Compound & Symmetry & System & Method & Remark & Result \\
\hline
CdCo3F12Rb4 & P1 & - & r2SCAN & - & total magnetic moment per atom 0.45 μB per atom \\
ordered In0.75Al0.25Sb0.375As0.625 & R3m & at 1 GPa & r2SCAN & - & volume per atom 29.0 Å³ per atom \\
Mn2Au4Cu3 & C2/m & - & PBEsol+DMFT & - & largest screened d-shell local moment in the paramagnetic phase 3.822 μ_B; instantaneous d-shell moment (maximum over sites) 3.913 μ_B \\
CaPb3 & Pm-3m & -2% biaxial strain in the (001) plane & LDA & - & energy relative to the unstrained structure 4.014 meV per atom; average in-plane normal stress (+ tensile, − compressive) -1.198 GPa \\
KSe3 & C2 & - & RPA@r2SCAN & doubtful: it includes the strain energy of another functional's geometry & enthalpy of formation -0.55 eV atom⁻¹ \\
B3CsS5 & P1 & - & r2SCAN & - & volume per atom 23.8 Å³ per atom \\
Ta2NiAs & P21/m & +1% biaxial strain in the (100) plane & PBEsol & - & density of states within about 0.2 eV of the Fermi energy 0.531 states/eV per atom; energy relative to the unstrained structure 2.892 meV per atom; average in-plane normal stress (+ tensile, − compressive) 3.127 GPa \\
AgBiCl6Cs2 & P4/mmm & P4/mmm order with 67% unlike pairs & optB88-vdW & doubtful: it includes the strain energy of another functional's geometry & configurational energy (Fm-3m ordering taken as zero) 36.30 meV per atom \\